First-principles data

Q: What does DFT (r2SCAN) give for Ge–As–Te–Se glass (29 at.% Ge, 5 at.% As, 40 at.% Te and 26 at.% Se) (remark: a learned potential made the glass)?
A: The static relative permittivity is 17.7.

Task: estimate the r2SCAN+rVV10 result for amorphous Al50Si50 oxynitride with 11% N (remark: a learned potential made the glass).
Answer: density (d) 2.723 g/cm³, Young's modulus 118 GPa, mean cationic coordination number ⟨CN⟩ 4.22, avg. bond length 1.734 angstrom and energy of formation ΔEf -2.81 eV per atom

Task: estimate the r2SCAN with HSE06's shift result for amorphous Al41Hf38Ta21 oxide (remark: a learned potential made the glass).
Answer: calculated optical band gap Eg from the Tauc plot 5.03 eV and refractive index n at λ = 633 nm 1.949

Task: estimate the r2SCAN+rVV10 result for Ga–Ge–Te glass (26 at.% Ga, 12 at.% Ge and 62 at.% Te) (remark: a learned potential made the glass).
Answer: density (d) 5.327 g/cm³, Young's modulus 25.2 GPa, average number of nearest neighbors per atom 3.03, avg. bond length 2.669 angstrom and energy of formation ΔEf -0.176 eV per atom

Q: What does r2SCAN+rVV10 give for Si0.58Na0.25B0.17Ox glass (remark: a learned potential made the glass)?
A: The density (d) is 2.252 g/cm³, the mean cationic coordination number ⟨CN⟩ is 4.11, the avg. bond length is 1.839 angstrom and the energy of formation ΔEf is -2.78 eV per atom.

Task: estimate the DFT (r2SCAN) result for Ti0.74Pb0.26Ox glass (remark: a learned potential made the glass).
Answer: static relative permittivity 31.9

Task: estimate the r2SCAN with HSE06's shift result for amorphous Si61Y39 oxynitride with 50% N (remark: a learned potential made the glass).
Answer: calculated optical band gap Eg from the Tauc plot 4.39 eV and refractive index n at λ = 633 nm 1.979

Q: What does DFT (r2SCAN) give for silicon zirconium oxynitride glass (Si0.79Zr0.21ON0.667) (remark: a learned potential made the glass)?
A: The static relative permittivity is 8.56.